First-principles data

LAK + Landauer transport gives the Sn-doped Σ5 (210)[001] symmetric tilt grain boundary in bcc W (solute in place of W, solute density per area 1.11 nm⁻²) (remark: the same calculation in r2SCAN missed its lab check on pure metals' clean boundaries; may not be converged) an additional specific resistance due to the solute of 0.090 fΩ m², an area-specific resistance of 1.68 fΩ m², a mean electron reflectivity of 55.6 % and a specific Landauer conductance (per unit area) of 0.3312 ×10¹⁵ S/m².
PBEsol + Landauer transport gives interstitial O at the asymmetric 52.2° grain boundary (3 -4 0)/(2 -11 10) (Σ75) in fcc Ir (site ranked 120 of 132 from the most stable by a learned potential, 0.9 solute atoms per nm²) (remark: the same calculation in r2SCAN missed its lab check on pure metals' clean boundaries) an additional specific resistance due to the solute of 0.054 fΩ m², an area-specific resistance of 0.626 fΩ m², a mean electron reflection probability for incidence from the (3 -4 0) grain of 56.5 %, a mean electron reflection probability for incidence from the (2 -11 10) grain of 55.8 % and a specific Landauer conductance (per unit area) of 0.8964 ×10¹⁵ S/m².
LAK + Landauer transport gives a Σ5 (001) twist bicrystal of bcc Mo with Ru at the interface (solute in place of Mo, solute density per area 2.01 nm⁻²) (remark: the same calculation in r2SCAN missed its lab check on pure metals' clean boundaries; may not be converged) an additional specific resistance due to the solute of 0.090 fΩ m², an area-specific resistance of 1.28 fΩ m², a mean electron reflectivity of 60.5 % and a specific Landauer conductance (per unit area) of 0.4726 ×10¹⁵ S/m².